First-principles data

When KBe₃NiF₉ (#188) is calculated with r2SCAN+U, the volume per atom is 12.7 Å^3/atom. When Cs₆V₃Br₁₄ (#143) is calculated with r2SCAN+U+rVV10, the volume per atom is 39.4 Å^3/atom.